Calculated properties

Q: What does DFT-PBE give for Sc2Ta2GaAs (F222) (+1.6% biaxial strain in the (010) plane, other dimensions held)?
A: The nearest-neighbor distance averaged over all atoms is 2.763 Å, the minimum first-shell distance around As is 2.683 Å and the longest center-to-vertex distance in the As coordination polyhedron is 2.830 Å.

Task: estimate the DFT (r2SCAN) result for MgTiS3 (P1) (+1.5% shear strain between [100] and [010]).
Answer: nearest-neighbor distance averaged over all atoms 2.371 Å, minimum first-shell distance around Mg 2.453 Å and longest center-to-vertex distance in the Mg coordination polyhedron 2.675 Å

Task: estimate the DFT-PBE result for CdH4Zn (Cmmm) (with the lattice vectors of MgZnH4).
Answer: nearest-neighbor distance averaged over all atoms 1.811 Å and mean distance d_avg of the 6 nearest atoms from the Cd site 1.988 Å

Q: What does DFT-PBEsol give for AlN5Sc4 (I4/m) (uniaxial ε_[001] = +1.5%, ε_⊥ = 0)?
A: The nearest-neighbor distance averaged over all atoms is 2.155 Å, the minimum first-shell distance around Sc is 2.183 Å and the longest center-to-vertex distance in the Sc coordination polyhedron is 2.266 Å.

Task: estimate the DFT-PBEsol result for ErNi2Si2 (I4/mmm) (biaxially strained by +3% in the (100) plane, cell otherwise fixed).
Answer: nearest-neighbor distance averaged over all atoms 2.450 Å, minimum first-shell distance around Ni 2.295 Å and longest center-to-vertex distance in the Ni coordination polyhedron 2.326 Å

Q: What does PBE+D3(BJ) give for S2Se2SnTi (P3m1) (biaxially strained by -3% in the (0001) plane, cell otherwise fixed)?
A: The nearest-neighbor distance averaged over all atoms is 2.519 Å, the minimum first-shell distance around S is 2.412 Å and the longest center-to-vertex distance in the S coordination polyhedron is 2.538 Å.

Q: What does DFT-PBE give for AsF6K (R-3) (with the lattice vectors of RbAsF6)?
A: The nearest-neighbor distance averaged over all atoms is 1.905 Å and the mean distance d_avg of the 6 nearest atoms from the K site is 2.730 Å.

Task: estimate the DFT-PBE result for NaAuBr3 (C2/m) (+1.12% shear strain between [001] and [010]).
Answer: nearest-neighbor distance averaged over all atoms 2.586 Å, minimum first-shell distance around Au 2.477 Å and longest center-to-vertex distance in the Au coordination polyhedron 2.521 Å